DFT results

Within HSE, a neutral Ga-on-Na antisite in NaIn₂GaF₆ (space group Fm3̄m) (40 atoms per supercell) is found to have a calculated maximum gap around the Fermi energy of 3.267 eV and a calculated occupied-unoccupied gap of 3.267 eV.

A Sb dopant on a Zr site in ferroelectric orthorhombic ZrO₂ (1/16 substitution) was studied in r²SCAN, where its net spin magnetic moment per cell equals 1 Bohr magnetons and its largest local spin magnetic moment μ_spin equals 0.192 Bohr magnetons.

Within HSE, the Nb₂B₃ (001) surface (space group Cmcm) (7.8 Å thick film) is found to have a near-Fermi-level density of states (DOS, window half-width ≈ 0.2 eV) of 0.207 states/eV per atom.

SrPtAl₂ (space group R3̄m) was studied in SOGGA, where its near-Fermi-level density of states (DOS, window half-width ≈ 0.2 eV) equals 0.716 states/eV per atom and its mean Fermi speed equals 4.062 10⁵ m/s.

the BaCaCdAsBi (100) surface (space group Cmc2₁) (4.6 Å thick film) was studied in r²SCAN, where its electron affinity χ equals 1.85 eV.

the GaP (001) surface (space group P4₂/mnm) (7.7 Å thick film) was studied in r²SCAN, where its electron affinity χ equals 3.98 eV. In the lab, GaP (F-43m) shows an electron affinity of 4 eV (300 K).

the Au₂Cu (001) surface (space group I4/mmm) (5.5 Å thick film) was studied in r²SCAN, where its near-Fermi-level density of states (DOS, window half-width ≈ 0.2 eV) equals 0.271 states/eV per atom.

LaN₂ (space group C2/c) was studied in MACE-MPA-0 (machine-learned potential), where its lowest ω_opt(Γ) (< 0 if imaginary) equals 77.44 cm-1.

Within GGA-PBEsol, a neutral Sb-on-Bi antisite in PtBiSb (space group P213) (24-atom cell, from the pure elements) is found to have an energy of formation of -0.31 eV.

Within r²SCAN, the neutral C interstitial in Cr₃As (space group Pm3̄n) (32 atoms per supercell) is found to have a largest host-atom relaxation distance of 0.373 angstrom.

Within vdW-DF2, a Sb dopant on a Si site (site 3 of 3) in Nb₅Si₃ (space group Fmmm) (1/12 substitution) is found to have a ΔE_sub of 2.75 eV.

Fe5Ni7 (space group C2/m) was studied in WC, where its calculated VBM–CBM gap equals 0.00 eV.

Within HSE, a neutral missing F atom (next to 2 Bi, 8 F, 1 Hg and 1 Na) in NaHgBiF₆ (space group P3) (27 atoms per supercell) is found to have a calculated maximum gap around the Fermi energy of 2.341 eV, a calculated occupied-unoccupied gap of 1.302 eV, a net spin magnetic moment per cell of 1 Bohr magnetons and a largest local spin magnetic moment μ_spin of 0.346 Bohr magnetons.

The (100) surface of K2HOCl (space group P21/m) (12.1 Å film) was studied in PBEsol+D3(BJ), where its calculated VBM–CBM gap equals 3.43 eV.

Within MS0, the Ca₂Au₂Zn (100) surface (space group P4/mbm) (11.0 Å thick film) is found to have a WF of 2.77 eV.

IrNi₃ (space group P4/mmm) was studied in GGA-PBEsol, where its ΔHf equals 0.06 eV atom⁻¹.